Formula & Symmetry & Case & Theory & Remark & Ionization potential (IP) [eV] \\
\hline
NpSeO5 & No. 11 & nanosheet, 2-layer & rVV10 & - & 5.86 \\
Mo2S3Te & C2/m & sheet, 3 layers & HSE06+D3 & doubtful & 4.81 \\
strontium monofluorophosphate & No. 14 & (001)-oriented surface, 3.4 Å slab & HSEsol & - & 7.70 \\
BiSbTe3 & No. 31 & nanosheet, 2-layer & LDA & - & 4.88 \\
YSO & No. 64 & (110)-oriented surface, 10.2 Å slab & SCAN+rVV10 & - & 4.40 \\
Cs2NaCrF6 & No. 225 & (110)-oriented surface, 6.1 Å slab & r2SCAN & - & 4.96 \\
calcium pyrotantalate & No. 12 & (110)-oriented surface, 16.3 Å slab & HSE06 & - & 7.59 \\
Sr2SnS3 & C2/c & (001) surface, 7.9 Å film & r2SCAN+rVV10 & - & 3.86 \\
Na2ThAg2Se4 & No. 12 & (001)-oriented surface, 13.9 Å slab & HSE06 & - & 4.41 \\
Cd4S3Se & No. 31 & (010)-oriented surface, 14.4 Å slab & r2SCAN & - & 6.08 \\
Ni2SeS3 & - & selenium-site tellurium (Te_Se) in a sheet, substitution level 1/6 & PBEsol & doubtful & 5.29 \\
Al6PAs5 & No. 5 & (100)-oriented surface, 12.0 Å slab & PBEsol & - & 5.42 \\
Cu2GeS2Se & No. 44 & (010)-oriented surface, 16.8 Å slab & r2SCAN & - & 4.68 \\
GaAl2As3 & No. 186 & (10-10)-oriented surface, 6.9 Å slab & HSEsol & - & 5.75 \\
cobalt pyrovanadate & No. 12 & (110)-oriented surface, 9.8 Å slab & r2SCAN+rVV10 & - & 6.50 \\
InBN2 & No. 122 & (110)-oriented surface, 4.8 Å slab & HSE06 & - & 5.19 \\